| crystal | symmetry | method | remark | mixing enthalpy with respect to Fd3̄m CdIn₂O₄ and Fd3̄m CdSc₂O₄ [meV atom⁻¹] |
|---|---|---|---|---|
| Cd₂ScIn₃O₈ | #166 | LDA | - | 21.51 |
| CdScInO₄ | #74 | WC | doubtful: it includes the strain energy of another functional's geometry | 26.43 |